Simulation summary

Formula & Space group & System & Theory & Remark & Result \\
\hline
cesium copper vanadium telluride Cs$_2$CuVTe$_4$ & Pca2$_1$ & temperature: 300 & Boltzmann equation in r2SCAN & - & κ$_l$,avg at room temperature (r²SCAN) 0.19 W m⁻¹ K⁻¹; smallest eigenvalue of the κ$_L$ tensor at room temperature (r2SCAN-BTE) 0.18 W m⁻¹ K⁻¹; lattice thermal conductivity anisotropy ratio κ$_{max}$/κ$_{min}$ at room temperature (BTE, r2SCAN) 1.21; average phonon broadening relative to mode frequency at room temperature from the BTE with the r2SCAN functional 5.49 %; relative coherence contribution to the lattice thermal conductivity at room temperature (BTE, r2SCAN) 45.02 % \\
sodium magnesium chloride NaMgCl$_3$ & Pnma & temperature: 300 & Boltzmann equation in r2SCAN & - & κ$_l$,avg at room temperature (r²SCAN) 1.3 W m⁻¹ K⁻¹; smallest eigenvalue of the κ$_L$ tensor at room temperature (r2SCAN-BTE) 1.21 W m⁻¹ K⁻¹; lattice thermal conductivity anisotropy ratio κ$_{max}$/κ$_{min}$ at room temperature (BTE, r2SCAN) 1.13; average phonon broadening relative to mode frequency at room temperature from the BTE with the r2SCAN functional 5.80 %; relative coherence contribution to the lattice thermal conductivity at room temperature (BTE, r2SCAN) 34.00 % \\
yttrium osmium beryllium boride YOsBeB & Pna2$_1$ & temperature: 300 & Boltzmann equation in r2SCAN & - & κ$_l$,avg at room temperature (r²SCAN) 16.7 W m⁻¹ K⁻¹; smallest eigenvalue of the κ$_L$ tensor at room temperature (r2SCAN-BTE) 14.87 W m⁻¹ K⁻¹; lattice thermal conductivity anisotropy ratio κ$_{max}$/κ$_{min}$ at room temperature (BTE, r2SCAN) 1.23; average phonon broadening relative to mode frequency at room temperature from the BTE with the r2SCAN functional 0.52 %; relative coherence contribution to the lattice thermal conductivity at room temperature (BTE, r2SCAN) 0.53 % \\
BeCN2 & Cmc21 & temperature: 300 & Boltzmann equation in r2SCAN & - & κ$_l$,avg at room temperature (r²SCAN) 89.0 W m⁻¹ K⁻¹; smallest eigenvalue of the κ$_L$ tensor at room temperature (r2SCAN-BTE) 55.29 W m⁻¹ K⁻¹; lattice thermal conductivity anisotropy ratio κ$_{max}$/κ$_{min}$ at room temperature (BTE, r2SCAN) 2.51; average phonon broadening relative to mode frequency at room temperature from the BTE with the r2SCAN functional 0.58 %; relative coherence contribution to the lattice thermal conductivity at room temperature (BTE, r2SCAN) 0.27 % \\
gallium aluminum nitride GaAlN$_2$ & R3m & temperature: 300 & Boltzmann equation in r2SCAN & - & κ$_l$,avg at room temperature (r²SCAN) 152.8 W m⁻¹ K⁻¹; smallest eigenvalue of the κ$_L$ tensor at room temperature (r2SCAN-BTE) 115.45 W m⁻¹ K⁻¹; lattice thermal conductivity anisotropy ratio κ$_{max}$/κ$_{min}$ at room temperature (BTE, r2SCAN) 1.49; average phonon broadening relative to mode frequency at room temperature from the BTE with the r2SCAN functional 0.30 %; relative coherence contribution to the lattice thermal conductivity at room temperature (BTE, r2SCAN) 0.00 % \\
GeSi$_7$O$_{16}$ & Cmmm & temperature: 300 & Boltzmann equation in r2SCAN & - & κ$_l$,avg at room temperature (r²SCAN) 48.8 W m⁻¹ K⁻¹; smallest eigenvalue of the κ$_L$ tensor at room temperature (r2SCAN-BTE) 33.77 W m⁻¹ K⁻¹; lattice thermal conductivity anisotropy ratio κ$_{max}$/κ$_{min}$ at room temperature (BTE, r2SCAN) 2.28; average phonon broadening relative to mode frequency at room temperature from the BTE with the r2SCAN functional 0.53 % \\
TlPt$_2$Fe$_6$LaSb$_{24}$ & R-3 & temperature: 300 & Boltzmann equation in r2SCAN & - & κ$_l$,avg at room temperature (r²SCAN) 2.3 W m⁻¹ K⁻¹; smallest eigenvalue of the κ$_L$ tensor at room temperature (r2SCAN-BTE) 2.11 W m⁻¹ K⁻¹; lattice thermal conductivity anisotropy ratio κ$_{max}$/κ$_{min}$ at room temperature (BTE, r2SCAN) 1.13; average phonon broadening relative to mode frequency at room temperature from the BTE with the r2SCAN functional 0.85 %; relative coherence contribution to the lattice thermal conductivity at room temperature (BTE, r2SCAN) 9.92 % \\
CuAu-ordered GaInP$_2$ & P-4m2 & temperature: 300 & Boltzmann equation in r2SCAN & - & κ$_l$,avg at room temperature (r²SCAN) 59.2 W m⁻¹ K⁻¹; smallest eigenvalue of the κ$_L$ tensor at room temperature (r2SCAN-BTE) 52.29 W m⁻¹ K⁻¹; lattice thermal conductivity anisotropy ratio κ$_{max}$/κ$_{min}$ at room temperature (BTE, r2SCAN) 1.20; average phonon broadening relative to mode frequency at room temperature from the BTE with the r2SCAN functional 0.30 %; relative coherence contribution to the lattice thermal conductivity at room temperature (BTE, r2SCAN) 0.06 % \\
Tl$_6$TeO$_{12}$ & R-3 & temperature: 300 & Boltzmann equation in r2SCAN & without scattering by electrons & κ$_l$,avg at room temperature (r²SCAN) 2.88 W m⁻¹ K⁻¹; smallest eigenvalue of the κ$_L$ tensor at room temperature (r2SCAN-BTE) 2.80 W m⁻¹ K⁻¹; lattice thermal conductivity anisotropy ratio κ$_{max}$/κ$_{min}$ at room temperature (BTE, r2SCAN) 1.04 \\
magnesium zinc oxide Mg$_2$ZnO$_3$ & P-3m1 & temperature: 300 & Boltzmann equation in r2SCAN & - & κ$_l$,avg at room temperature (r²SCAN) 12.5 W m⁻¹ K⁻¹; smallest eigenvalue of the κ$_L$ tensor at room temperature (r2SCAN-BTE) 8.82 W m⁻¹ K⁻¹; lattice thermal conductivity anisotropy ratio κ$_{max}$/κ$_{min}$ at room temperature (BTE, r2SCAN) 1.62; average phonon broadening relative to mode frequency at room temperature from the BTE with the r2SCAN functional 1.92 %; relative coherence contribution to the lattice thermal conductivity at room temperature (BTE, r2SCAN) 4.00 % \\
magnesium tantalum selenide MgTa$_2$Se$_4$ & Pnnm & temperature: 300 & Boltzmann equation in r2SCAN & - & κ$_l$,avg at room temperature (r²SCAN) 8.5 W m⁻¹ K⁻¹; smallest eigenvalue of the κ$_L$ tensor at room temperature (r2SCAN-BTE) 3.09 W m⁻¹ K⁻¹; lattice thermal conductivity anisotropy ratio κ$_{max}$/κ$_{min}$ at room temperature (BTE, r2SCAN) 3.87; average phonon broadening relative to mode frequency at room temperature from the BTE with the r2SCAN functional 0.77 %; relative coherence contribution to the lattice thermal conductivity at room temperature (BTE, r2SCAN) 1.58 % \\
zinc chromium oxide ZnCrO$_4$ & Cmcm & temperature: 300 & Boltzmann equation in r2SCAN & - & κ$_l$,avg at room temperature (r²SCAN) 4.7 W m⁻¹ K⁻¹; smallest eigenvalue of the κ$_L$ tensor at room temperature (r2SCAN-BTE) 3.72 W m⁻¹ K⁻¹; lattice thermal conductivity anisotropy ratio κ$_{max}$/κ$_{min}$ at room temperature (BTE, r2SCAN) 1.68; average phonon broadening relative to mode frequency at room temperature from the BTE with the r2SCAN functional 3.04 %; relative coherence contribution to the lattice thermal conductivity at room temperature (BTE, r2SCAN) 7.56 % \\